r2SCAN on PBEsol geometries gives a random distribution of interstitial oxygen in Al [Fm$\bar{3}$m, No. 225] (N$_{defects}$/N$_{sites}$ = 12.0/100) a density of states at the Fermi level of 0.33 states/(eV atom). RPBE on rescaled r2SCAN geometries gives a free-standing (100) slab, 1.16 nm thick, of Ir [Fm$\bar{3}$m, No. 225] (6 atomic layers thick, top surface covered by an ordered fluorine overlayer at 6.7 atoms nm⁻²) a density of states at the Fermi level (per atom of the conductor) of 0.983 states/(eV atom). r2SCAN on PBEsol geometries gives a random distribution of interstitial oxygen in Al3 Ni2 [P$\bar{3}$m1, No. 164] (c = 6.0/100 per lattice site, initialized at the position found in a DFT site search) (remark: the interstitials may not be on their most stable site; many interstitials left their starting site; not fully relaxed) a density of states at the Fermi level of 0.23 states/(eV atom). PBEsol on rescaled r2SCAN geometries gives a free-standing (100) slab, 0.66 nm thick, of Nb [Im$\bar{3}$m, No. 229] (number of atomic layers N = 4) (remark: functionals differ widely on its moments) a density of states at the Fermi level of 1.84 states/(eV atom).